Calculated properties

At the DFT-r2SCAN level, La2PtZn3 (space group Pmm2, orthorhombic) shows an unscreened plasma frequency of 3.52 eV, an rms Fermi velocity ⟨v_F²⟩^(1/2) of 4.14 ×10⁵ m/s, an electrical resistivity times electron MFP of 18.1 ×10⁻¹⁶ Ω m², a plasma frequency along the direction where it is lowest of 2.88 eV, a largest principal plasma frequency of 3.90 eV and a ρλ along the most favorable axis of 14.3 ×10⁻¹⁶ Ω m².
According to DFT-r2SCAN, Ag14ZnSb (space group Amm2) has an unscreened plasma frequency of 5.21 eV, an rms Fermi velocity ⟨v_F²⟩^(1/2) of 8.65 ×10⁵ m/s, an electrical resistivity times electron MFP of 17.2 ×10⁻¹⁶ Ω m², a plasma frequency along the direction where it is lowest of 4.55 eV, a largest principal plasma frequency of 5.70 eV and a ρλ along the most favorable axis of 15.3 ×10⁻¹⁶ Ω m².